Calculated properties

formula & case & theory & remark & result \\
\hline
SiF3I adsorbed on Si-terminated IrSi(011) (axes b < a < c) & - & rev-vdW-DF2 & this method missed its lab check & adsorption energy (negative if bound) -0.42 eV; formation energy (against HF(g), SiH4(g), HI(g) and H2(g)) -4.85 eV \\
Co(iPr-amd)2 adsorbed on Si-terminated CoSi2(111) precovered with 5.4 Cl per nm² & 1.49 nm² cell, iPr-amd: N,N'-diisopropylacetamidinate & optB88-vdW//rev-vdW-DF2 & the same calculation in rev-vdW-DF2 missed its lab check on clean surfaces; includes a transfer of charge that depends on the cell, and is probably overstated & adsorption energy (negative if bound) -2.86 eV \\
H2O adsorbed on F-bearing α-quartz SiO2(0001) (9.7 F per nm²) & intact molecule, surface coverage 0.70 nm^-2 & ωB97M-V//r²SCAN+rVV10 & not checked against measurements & adsorption energy (negative if bound) -0.33 eV \\
N2H4 adsorbed on Ni(111) & - & rev-vdW-DF2 & this method missed its lab check & adsorption energy (negative if bound) -1.29 eV; formation energy (against NH3(g) and H2(g)) 0.61 eV \\
1,2,4-triazole adsorbed on hydroxylated monoclinic HfO2(-111), with 2.3 terminal OH and 2.3 bridging OH per nm² & intact molecule, surface coverage 0.76 nm^-2 & RPBE-D3//r²SCAN+rVV10 & not checked against measurements & adsorption energy (negative if bound) -1.38 eV \\
N2H4 adsorbed on the N/Ti-terminated TiN(100) surface & - & r²SCAN+rVV10//rev-vdW-DF2 & the same calculation in rev-vdW-DF2 missed its lab check & adsorption energy (negative if bound) -1.19 eV; formation energy (against NH3(g) and H2(g)) 0.86 eV \\
COS on hydroxylated monoclinic ZrO2(-111) with 4.5 bridging OH per nm² & intact molecule, surface coverage 0.75 nm^-2 & HSE06-D3//r²SCAN+rVV10 & not checked against measurements; a bond of the surface opens & adsorption energy (negative if bound) -1.51 eV \\
WF6/GaN(0001) with OH and H2O on the top-layer Ga atoms in a 3:1 ratio & intact molecule, surface coverage 0.95 nm^-2 & rev-vdW-DF2//r²SCAN+rVV10 & not checked against measurements; the slab has an unscreened polarization field; the surface is metastable, as it has a lower form; a bond of the surface opens & adsorption energy (negative if bound) -1.33 eV \\
CH3CCH adsorbed on the mixed aluminum/nickel-terminated (110) face of NiAl already carrying 12.8 aluminum adatoms per square nanometer & simulation cell of 0.94 nm² in the surface plane & r²SCAN+rVV10//rev-vdW-DF2 & the same calculation in rev-vdW-DF2 missed its lab check on clean surfaces & adsorption energy (negative if bound) -2.06 eV; change in adsorption energy from the clean surface (positive if weaker) 0.23 eV \\
GaEt3 adsorbed on hydroxylated bixbyite In2O3(111), with 3.4 bridging OH per nm² & intact molecule, surface coverage 0.56 nm^-2 & r²SCAN+rVV10 & not checked against measurements; at best metastable, as a reacted form is lower in r2SCAN+rVV10 & adsorption energy (negative if bound) -1.66 eV \\
TiCl4 adsorbed on fluorinated anatase TiO2(101), with 5.2 terminal F and 5.2 bridging F per nm² & coverage 0.86 per nm², intact & ωB97M-V//r²SCAN+rVV10 & not checked against measurements & adsorption energy (negative if bound) -0.40 eV \\
HNMe2 adsorbed on Si0.5Ge0.5(100)-(2×1), with one H on each dimer atom & intact molecule, surface coverage 0.82 nm^-2 & HSE06-D3//r²SCAN+rVV10 & not checked against measurements; one random arrangement of the alloy & adsorption energy (negative if bound) -0.36 eV \\